DFT results

According to r²SCAN shifted to the HSE06 gap, the strontium vanadium oxide Sr₂V₂O₇ (P1̄, No. 2) has an onset of direct absorption at 1 per μm of 4.66 eV, a computed onset above band gap of 0.14 eV, an onset of direct absorption at 10 per μm of 4.93 eV, a direct absorption at 589 nm of 0.00 per μm and an efficiency of an ideal solar cell 0.5 μm thick by direct absorption of 0.0 %. According to r²SCAN, the Sc-Pd-Pt-Sn compound ScPdPtSn (F4̄3m, No. 216) has an electrons per atom (filled shells, Sc 3d) of 1.8, a band centre from the Fermi level (filled shells, Sc 3d) of -2.89 eV, an electrons per atom (filled shells, Pd 4d) of 9.4, a band centre from the Fermi level (filled shells, Pd 4d) of -3.42 eV, an electrons per atom (filled shells, Pt 5d) of 9.1 and a band centre from the Fermi level (filled shells, Pt 5d) of -3.75 eV.